Simulation summary

Crystal  System  Theory  Remark  Parent-crystal ΔE vs. bulk monoclinic (P21/c) [meV per cation]
unsupported 3-cation-layer (001) slab cleaved from ferroelectric o-HfO2 (Pca21)  polar axis c, 1×2 cell, with 1 × (O²⁻ added on the positive face and O²⁻ taken off on the negative face) per 52 Å² cell  one-shot HSE06 on r2SCAN+rVV10 orbitals and geometries  not checked against measurements  71.9
a free-standing (001) film of 8 cation layers cut from tetragonal (P42/nmc) ZrO2  indexed on a 3.6 × 3.6 × 5.2 Å cell, with 2 H2O taken up on each face per 26 Å² cell  r2SCAN+rVV10  not checked against measurements  60.9